crystal & space group & system & method & theoretical E$_{g}$ [eV] & observed \\
\hline
Sr$_{2}$PdO$_{3}$ & Immm, No. 71 & - & DFT-HSE06 & 2.04 & - \\
Rb$_{2}$CuMnCl$_{6}$ & Cmcm, No. 63 & - & r²SCAN+U+rVV10 & 0.00 & - \\
AcPtSb & F$\bar{4}$3m, No. 216 & - & DFT-HSE06 & 0.00 & - \\
CsInGa$_{2}$ & Imm2, No. 44 & - & DFT-HSE06 & 0.42 & - \\
Cs$_{2}$HgPdF$_{6}$ & Fm$\bar{3}$m, No. 225 & - & DFT-HSE06 & 2.48 & - \\
Mn$_{4}$RhBi$_{4}$ & P6$_{3}$/mmc, No. 194 & - & DFT-r2SCAN & 0.00 & - \\
double perovskite K$_{2}$LiInF$_{6}$ & - & - & DD-r²SCANH with spin-orbit coupling & 11.51 & - \\
RuPS & P2$_{1}$/c, No. 14 & - & DFT-HSE06 & 2.14 & - \\
NaAg2TaS4 & P-42m & - & DFT-HSE06 & 2.78 & - \\
TcCl$_{2}$F$_{2}$ & P$\bar{4}$2$_{1}$m, No. 113 & - & DFT-HSE06 & 2.82 & - \\
SrCaPt & Pnma, No. 62 & - & DFT-r2SCAN & 0.00 & - \\
Cs$_{2}$CoFeO$_{6}$ & Pm, No. 6 & - & r²SCAN+U & 0.79 & - \\
Al3BO6 & Pmn21 & - & DFT-HSE06 & 7.70 & - \\
BaMnO$_{3}$ & P$\bar{6}$m2, No. 187 & - & DFT-HSE06 & 3.53 & - \\
NaPF6 & R-3 & - & r²SCAN0 & 11.68 & - \\
LiSbO3 & C2/m & - & DFT-HSE06 & 4.70 & - \\
AgI & Cmcm, No. 63 & - & r²SCAN+rVV10 & 1.05 & AgI (phase not stated): band gap 2.8 eV (direct) \\
LiAlH$_{4}$ & P3$_{1}$21, No. 152 & - & DFT-HSE06 & 6.40 & - \\
LiBeSb & F$\bar{4}$3m, No. 216 & - & DFT-HSE06 & 1.53 & - \\
amblygonite (LiAl(PO$_{4}$)F) & - & - & DFT-HSE06 & 8.14 & - \\
As$_{2}$S$_{3}$ & Cm, No. 8 & - & DFT-HSE06 & 1.28 & As2S3 (phase not stated): optical gap 2.5 eV (single crystal, 298 K, approximate one-photon absorption edge) \\
Rb$_{3}$BeCl$_{5}$ & Fm$\bar{3}$m, No. 225 & - & DFT-HSE06 & 5.92 & - \\
SrMgSn & P6$_{3}$mc, No. 186 & - & DFT-HSE06 & 0.00 & - \\
ZrBeB & P-6m2 & no spin & DFT-r2SCAN & 0.00 & - \\